DFT-r2SCAN gives an O atom (bonded to 1 In and 3 Zn; 3.03 Å from the defect) at an O vacancy (charge 0; the missing O was bonded to 1 In and 3 Zn; nearest metals In at 1.5 Å, Zn at 1.7 Å, Zn at 2.4 Å, Zn at 2.4 Å and In at 3.4 Å) in amorphous In-Zn oxide (In:Zn = 1:1) (remark: such values missed their lab check; a learned potential made the glass) a NQCC C_Q for ¹⁷O of -2.42 MHz and an EFG tensor asymmetry of 0.75.
r2SCAN molecular dynamics predicts that one impact of a neutral 14.3 eV Xe atom on Pt(111) without adsorbates (incident at 45° from the normal, on a line that passes 0.89 Å from Pt at the top and 1.11 Å from Pt at the top, slab at 0 K, depths below the host's highest atom, negative above it) (remark: one trajectory, not a mean) has a rise in potential energy 87.8 fs into the simulation of 6.78 eV, a rise in potential energy 95.7 fs into the simulation of 4.10 eV, a rise in potential energy 140.4 fs into the simulation of 3.79 eV, a rise in potential energy 182.4 fs into the simulation of 4.65 eV, a rise in potential energy 203.4 fs into the simulation of 4.19 eV and a rise in potential energy 245.5 fs into the simulation of 4.46 eV.
RPBE//r2SCAN+rVV10 gives the etch step *Sr + *OH + HBr(g) → *Sr-Br + H2O(g) (HBr turning OH into H2O, with its Br going to Sr) on hydroxylated tetragonal SrTiO3(001), SrO-ended, with 3.3 OH that bridge two Sr and 3.3 lattice OH per nm² (1.21 nm² cell) (remark: not checked against measurements; the surface is metastable, as it has a lower form) an energy of reaction between the separated reactants and the separated products of -1.16 eV, a reaction energy from the separated reactants to the adsorbed products, before desorption of -1.45 eV and an E_des of the gaseous product of 0.29 eV.
ωB97M-V/SMD//B3LYP-D4 with 12 explicit outer waters and a learned potential's vibrations predicts that the aqueous conversion of [Ce(C2O4)(OH)(H2O)4] (pentagonal bipyramidal, doublet, ligand bound by 2 carboxyl O) to [Ce(C2O4)(OH)(H2O)5] (dodecahedral, doublet, ligand bound by 2 carboxyl O) (balanced by liquid water; ligand, in any protonation state: oxalate) (remark: not checked against measurements; unsure by about 10 kJ/mol) has a ΔG° at 25 °C of 7.0 kJ mol⁻¹.
RPBE predicts that the fcc Rh Σ21(4-21)[11-2] symmetric tilt GB (remark: the same calculation in r2SCAN missed its lab check) has a grain boundary formation energy of 1.316 J/m².
HSE06-D3(BJ)//r2SCAN+rVV10 predicts that the reaction PH2(tBu) → PH(tBu)* + H* (PH2(tBu) = (tert-butyl)phosphine) on amorphous HfO2 film surface with an areal OH density of 6.7/nm² (1.19 nm² cell) (remark: not checked against measurements; one patch of a glass that a learned potential made) has a reaction energy to the adsorbed products, relative to the separated reactants of 0.54 eV.
RPBE ΔSCF on r2SCAN+rVV10 geometries predicts that a C atom (bonded to 3 C and Sr; one of 10 alike) of gaseous bis(pentamethylcyclopentadienyl)strontium (Sr(C5Me5)2) (isolated molecule) (remark: its lab check passed, but lacked some of these elements) has a C 1s ionization potential (IP, relative to vacuum, aligned to one experimental line) of 288.72 eV and a C 1s binding energy shift relative to C bonded to 4 H in gas-phase CH4 of -2.12 eV.
DFT-HSE06 predicts that Rh on Si's site in diamond cubic Si (space group Fd-3m) (charge 0, spin 1/2, about C3v symmetry, nucleus: Si with 4 Si at 2.35 to 2.36 Å, 6.06 Å from the atom with the most spin, mean of 3 alike) (remark: sensitive to the k-mesh; the isotropic part lacks core polarization) has an isotropic hyperfine interaction with the ²⁹Si nucleus of -34.1 MHz and an anisotropic ²⁹Si hyperfine constant b (A∥ = a + 2b) of -5.01 MHz.
PBE0-D3(BJ)/SMD//B3LYP-D4 with 12 explicit outer waters predicts that the reaction [TeO(OH)5]⁻(aq) ⇌ [TeO2(OH)4]²⁻(aq) + H⁺(aq) (remark: the same calculation in ωB97M-V/SMD missed its lab check; the method's mean absolute error on like measurements is 2.2 log units) has a −log Ka at 25 °C of 9.9.
r2SCAN+rVV10 predicts that a freestanding Hf0.5Zr0.5O2 membrane with (010) faces and 6 cation layers, derived from the monoclinic P21/c polymorph (Hf and Zr in alternate planes, with 2 H2O taken up on each face per 27 Å² cell) (remark: not checked against measurements) has an out-of-plane distance between metal-ion layers 1 and 2, numbered from each free surface and averaged over the two of 2.610 Å, an out-of-plane distance between metal-ion layers 2 and 3, numbered from each free surface and averaged over the two of 2.607 Å and an out-of-plane distance between metal-ion layers 3 and 4, numbered from each free surface and averaged over the two of 2.604 Å.
ωB97M-V//ωB97X-D3(BJ) predicts that gaseous Mo(MeCp)(CO)2 (name: dicarbonyl(methylcyclopentadienyl)molybdenum) (remark: spin-contaminated) has a Mo 4d AO contribution to the ionized MO (vertical ionization) of 71 %, a C 2p AO contribution to the ionized MO (vertical ionization) of 18 %, an O 2p AO contribution to the ionized MO (vertical ionization) of 7 % and an rms radius of the orbital vacated by ionization without geometry relaxation of 1.7 Å.
CCSD(T)//ωB97X-D3(BJ) predicts that the gas-phase dissociative ionization e⁻ + PbOF2 → PbOF + F⁺ + 2 e⁻ (remark: not checked against measurements) has an Eth (thermochemical, 0 K) of 19.71 eV.
ωB97M-V/SMD//B3LYP-D4 with 12 explicit outer waters gives [Co(H2O)6]^2+ + C3H4N2 <=> [Co(C3H4N2)(H2O)5]^2+ + H2O (aqueous) (ligand, in any protonation state: imidazole) (remark: this method missed its lab check; the method's mean absolute error on like measurements is 1.8 log units) a log10 of the association constant at 25 °C of 4.2 and a ΔG° of reaction at 25 °C of -23.9 kJ mol⁻¹.
rev-vdW-DF2 predicts that *CH2CH + *O → *CH2C + *OH on Ir(211) (remark: not checked against measurements) has a reaction energy with each species adsorbed separately of 0.12 eV.
DFT-r2SCAN predicts that Pd_Cu in CuAl2 (copper dialuminide) (space group I4/mcm) (remark: not checked against measurements) has a relative formation energy of Pd (most stable site = 0) under extreme Cu-rich conditions, at which a native defect forms at no energy cost of 0.03 eV, a relative formation energy of Pd (most stable site = 0) under extreme Al-rich conditions, at which a native defect forms at no energy cost of 0.00 eV and a formation energy above that of the most favorable Pd site, for chemical potentials at the middle of their allowed range of 0.00 eV.
DFT-HSE06 predicts that V_C in 3C-silicon carbide (3C polytype, charge +1, spin 1/2, about Cs symmetry, nucleus: C with 4 Si at 1.86 to 1.90 Å, 3.57 Å from the atom with the most spin, mean of 4 alike) has a principal ¹³C hyperfine coupling constant of smallest magnitude of 13.0 MHz, an intermediate-magnitude principal value of the ¹³C hyperfine tensor of 13.2 MHz, a ¹³C hyperfine principal value Azz (largest in magnitude) of 21.8 MHz and a core spin-polarisation contribution to the ¹³C Fermi contact term of -2.57 MHz.
DFT-HSE06 predicts that interstitial C in alpha-quartz SiO2 (space group P3221) (net spin 0 μB at charge +2 and 1 μB at charge +1) (remark: the same atoms are lower as another defect; one charge is never the lowest (negative U); such energies were too low in their lab check) has a vertical PL energy, conduction band electron captured by the defect at q = +2 of 2.44 eV and a vertical excitation energy from the VBM to the defect level, initial charge state +2 of 5.39 eV.
r2SCAN+rVV10 predicts that OH adsorbed on bare GaN(10-10) (coverage 1.01 per nm², intact) has a minimum O-Ga distance between adsorbate O and surface Ga of 1.79 Å and a largest change in d(O–H) from the free to the adsorbed molecule of -0.008 Å.
r2SCAN-D4//ωB97X-D3(BJ) predicts that the gas-phase dissociative ionization e⁻ + ScH(vinyl)2 → Sc(vinyl)2 + H⁺ + 2 e⁻ (remark: not checked against measurements) has an Eth (thermochemical, 0 K) of 16.69 eV.
HSE06 on r2SCAN geometries gives an O atom (bonded to 1 In and 2 Ga at 1.85 to 2.03 Å) in amorphous indium-gallium oxide (3:1 In:Ga) (defect-free, quenched sample 4) (remark: such values missed their lab check; a learned potential made the glass) a NQCC C_Q for ¹⁷O of 6.41 MHz.
RPBE on rev-vdW-DF2 geometries gives one Ag atom on free-standing monolayer 1H-TaS2 with one S vacancy in the upper face (remark: the same calculation in r2SCAN+rVV10 missed its lab check) an E_ads at the most favorable site, referenced to the isolated atom, positive for binding of 1.79 eV, a ΔETS for atom permeation, referenced to the gas-phase atom of 1.89 eV, an energy relative to an adatom on the pristine sheet at its deepest site of -0.43 eV and an energy difference between the penetration transition state and an adatom on the pristine sheet, positive if the transition state is higher of 3.24 eV.
r2SCAN on r2SCAN+rVV10 geometries gives intact adsorbed BMe3 on Ru(0001), with a quarter layer of O in hcp hollows (2×2) (coverage 0.99 per nm²) a work function after adsorption of 5.32 eV.
DFT-PBEsol gives layered hexagonal AlN doped with 16.7 cat% Y, held flat (clamped to the wurtzite phase's (0001) plane at +2% biaxial strain, one quasi-random Al40Y8N48 cell) (remark: not checked against measurements) a ΔE vs. wurtzite film of 235.0 meV per formula unit.
DFT-r2SCAN predicts that an In atom (bonded to 5 O and 1 H; to 6 O without the defect; 2.02 Å from the defect) at an O vacancy holding one H (charge -1; as H on metal; the missing O was bonded to 3 In and 1 Ga; nearest metals Ga at 1.7 Å, In at 1.8 Å, In at 2.5 Å, Ga at 3.6 Å and Ga at 3.7 Å) in amorphous indium-gallium oxide (1:1 In:Ga) (remark: such values missed their lab check, which had only other elements; a learned potential made the glass; metals trap two of the electrons, and in HSE06 such forms are almost never as stable as charge +1) has a ¹¹⁵In NMR quadrupolar coupling parameter C_Q of -256 MHz and an EFG tensor asymmetry of 0.88.
PBEsol + transition-state theory with r2SCAN vibrations predicts that paired Pd and Al vacancies in PdAl (space group P213) (remark: the same calculation in r2SCAN missed its lab check on diffusion in compounds) has a lg D of the migrating defect, D in cm² s⁻¹, 300 °C of -9.8.
ωB97M-V//ωB97X-D3(BJ) predicts that the gas-phase dissociative electron attachment e⁻ + EtPO3H2 → PO(OH)2⁻ + C2H5 (parent molecule: ethylphosphonic acid) (remark: not checked against measurements) has an Eth (thermochemical, 0 K) of 1.44 eV.
DFT-r2SCAN predicts that monoclinic (P21/c) ZrO2 with Ca on 3.12% of the cation sites and compensating vacancies on 1.56% of the O sites (clamped to the polar phase's (001) plane at 0% biaxial strain, in its own lowest orientation, one quasi-random Zr31CaO63 cell) (remark: not checked against measurements) has a ΔE vs. polar Pca21 film of -37.5 meV per formula unit.
ωB97X-D3(BJ) predicts that an intermediate in the gas-phase ligand metathesis IrF6 + SiCl4 → IrClF5 + SiCl3F (quartet, whose only reacting bonds are the old Ir-F and the new Si-F) has an entropy relative to the separated reactants at 298 K and 1 bar of -104.8 J/(mol K), a sum of Hirshfeld atomic charges Σq over the fragment from reactant 1 of -0.29 e and a net spin population on the first reactant fragment of 2.04.
r2SCAN-D4//PBE0-D3(BJ) predicts that the gas-phase reaction Al(dmap)Cl2 → Al(CH3NCH2CH(CH3)O)Cl2 + CH3 (dmap: 1-dimethylamino-2-propoxide) (remark: not checked against measurements) has an enthalpy change for the reaction at 298 K of 286.1 kJ mol⁻¹.
HSE06 on r2SCAN+rVV10 geometries gives wurtzite ZnO doped with 50% Cd on the cation sites (stress-free, one quasi-random Zn24Cd24O48 cell, uniform polarization reversal through the layered hexagonal structure) (remark: not checked against measurements) an energy barrier for polarization reversal of 86.8 meV per formula unit.
RPBE//rev-vdW-DF2 predicts that the reaction CH2NH* → CH2* + NH* on Al/Ni-terminated NiAl(110) (remark: not checked against measurements) has a reaction energy with each species adsorbed separately of 0.05 eV.
ωB97X-D3(BJ) gives gaseous SnH(SiH3) (name: hydrido(silyl)tin) a zero-point energy of 0.801 eV, a min. harmonic vib. freq. of 102 cm⁻¹ and a largest harmonic wavenumber of 2223 cm⁻¹.